[r2SCAN] Ba3SrPd2Ag6Ga8 (space group Fmm2): DOS within ~0.4 eV of EF = 0.518 states/eV per atom
[HSE06+D3(BJ)] CdI2-type zirconium ditelluride, Ga dopant on a Zr site, 11.1% Ga-doped: DOS within ~0.4 eV of EF = 0.203 states/eV per atom
[LDA] NbC (niobium monocarbide) (space group Amm2, #38): DOS within ~0.4 eV of EF = 0.765 states/eV per atom
[r2SCAN] Ti2AlC (space group R3m), neutral Al-on-Ti antisite (site 1 of 2), 64-atom cell: DOS within ~0.4 eV of EF = 0.400 states/eV per atom
[rev-vdW-DF2] BaCu4As2 (space group R-3m), Si substituting for As, 1 in 8: DOS within ~0.4 eV of EF = 0.306 states/eV per atom
[r2SCAN] SrYNi2Ge4 (space group C2), La substituting for Sr, 1 in 4: DOS within ~0.4 eV of EF = 0.393 states/eV per atom
[N12] PtAuAg2 (space group Pmm2, #25), Cu dopant on an Ag site (next to 6 Ag, 4 Au and 2 Pt), substituted fraction x = 1/16: DOS within ~0.4 eV of EF = 0.372 states/eV per atom
[r2SCAN] BaMg4Ge2Si (space group P4/mmm, #123): DOS within ~0.4 eV of EF = 0.145 states/eV per atom
[MS-PBEl] Pd8Zn2Se (space group P4/mmm, #123): DOS within ~0.4 eV of EF = 0.662 states/eV per atom
[PBEsol] CaPtP (space group P-6m2, #187): DOS within ~0.4 eV of EF = 0.411 states/eV per atom
[r2SCAN] LaCo2Zn5 (space group Immm, #71): DOS within ~0.4 eV of EF = 0.613 states/eV per atom
[HSE12s] YPdSn (space group P-62m, #189), Zr dopant on an Y site, 11.1% Zr-doped: DOS within ~0.4 eV of EF = 0.306 states/eV per atom
[r2SCAN] MgPd2Ga (space group Fm-3m), Al substituting for Mg, 1 in 8: DOS within ~0.4 eV of EF = 0.374 states/eV per atom
[rMS-RPBEl] Ni (nickel), substitutional W impurity, 3.7% W-doped: DOS within ~0.4 eV of EF = 1.137 states/eV per atom, spin polarization near the Fermi level = -63.69 %, total magnetic moment per cell = 15.94 μ_B, highest spin moment of any atom = 0.811 μ_B
[HSE06] MgHfNi4 (space group F-43m, #216), neutral missing Hf atom, supercell size: 24 atoms: DOS within ~0.4 eV of EF = 0.523 states/eV per atom
[mTASK] Mn4AlSnC2 (space group P-6m2, #187), neutral missing Al atom, supercell size: 32 atoms (remark: not the ground state): DOS within ~0.4 eV of EF = 0.397 states/eV per atom, spin polarization near the Fermi level = 6.47 %, highest spin moment of any atom = 3.445 μ_B